Simulation summary

According to PBEsol on HSE06 geometries, S on Si's site next to S on Si's site in diamond cubic Si (Fd-3m) (charge +1, spin 1/2, about D3d symmetry, nucleus: Si with 1 S at 2.30 Å and 3 Si at 2.33 to 2.36 Å, with the most spin, mean of 6 alike) (remark: probably depends on the cell's size; sensitive to the k-mesh; the isotropic part lacks core polarization) has a ²⁹Si isotropic hyperfine coupling constant of -11.9 MHz and a ²⁹Si dipolar hyperfine coupling T (A∥ = a_iso + 2T) of -4.32 MHz.